First-principles data

Task: estimate the DFT (r2SCAN) result for Cu2MnTiS4 in Fmm2.
Answer: incompressibility 79 GPa

Task: estimate the DFT-PBEsol result for LaZnGa2Al4 in P4/mmm.
Answer: incompressibility 78 GPa

Q: What does MACE-MPA-0 (machine-learned potential) give for trigonal CoAu2PdIn in P3m1, No. 156?
A: The incompressibility is 99 GPa.

Task: estimate the DFT-PBEsol result for Zr3TaIn2C2 in P3m1.
Answer: incompressibility 138 GPa

Q: What does DFT-PBEsol give for tetragonal MnCdZn2 in I4/mmm, No. 139?
A: The incompressibility is 92 GPa.

Task: estimate the DFT-PBEsol result for monoclinic Sr2HfIrO6 in C2/m, No. 12.
Answer: incompressibility 182 GPa

Q: What does PET-OMat-S (machine-learned potential) give for Cr3Au in Pm-3n (on the lattice of V3Au)?
A: The incompressibility is 175 GPa.

Task: estimate the DFT-PBEsol result for tetragonal Ag2CuSn in P4/mmm, No. 123.
Answer: incompressibility 109 GPa

Task: estimate the SevenNet-0 (machine-learned potential) result for hexagonal TaW2 in P63/mmc, No. 194.
Answer: incompressibility 249 GPa

Task: estimate the PET-MAD-S 1.6 (machine-learned potential) result for orthorhombic MgRuAl in Amm2, No. 38.
Answer: incompressibility 117 GPa

Task: estimate the PET-OMat-S (machine-learned potential) result for orthorhombic Fe6CoPtNi4 in Amm2, No. 38.
Answer: incompressibility 168 GPa

Q: What does SevenNet-0 (machine-learned potential) give for hexagonal TiMoInC in P63mc, No. 186?
A: The incompressibility is 157 GPa.